DFT results

DFT-r2SCAN gives TaW2MnB4 [Pmm2] an enthalpy of formation of -0.5 eV/atom. r2SCAN+rVV10 predicts that Na2CaGeCl6 [R3] has an average partial charge on sodium by Bader partitioning of 0.88 e, an average partial charge on calcium by Bader partitioning of 1.60 e, an average partial charge on germanium by Bader partitioning of 1.21 e and an average partial charge on chlorine by Bader partitioning of -0.76 e. DFT-r2SCAN gives monoclinic intermetallic Y₂NiAu [P2₁/m] a per-atom electron population of the occupied Y(4d) states of 2.1, an occupied Y 4d band center relative to the Fermi level of -2.11 eV, a per-atom electron population of the occupied Ni(3d) states of 8.9, an occupied Ni 3d band center relative to the Fermi level of -1.64 eV, a per-atom electron population of the occupied Au(5d) states of 9.5 and an occupied Au 5d band center relative to the Fermi level of -5.42 eV. DFT-r2SCAN gives tetragonal Nb₂MoB₂ (niobium molybdenum boride) [P4/mbm] a compression modulus of 274 GPa. DFT-HSE06 predicts that Ra3PbSe4 [Cmmm] has a calculated band gap E_g of 2.8 eV. r2SCAN+U predicts that monoclinic ZnFe₃(P₂O₇)₂ [P2₁/c] has a compression modulus of 109 GPa. DFT-r2SCAN predicts that monoclinic intermetallic MgSn₅ [C2/m] has a density of states at the Fermi level of 0.51 per eV per atom. DFT-HSE06 predicts that monoclinic Fr₂Pb₃O₆ (francium lead oxide) [C2/m] has a calculated minimum direct energy gap of 2.12 eV, a calculated band gap including spin-orbit coupling of 1.83 eV and a calculated minimum direct band gap with spin-orbit coupling of 2.11 eV.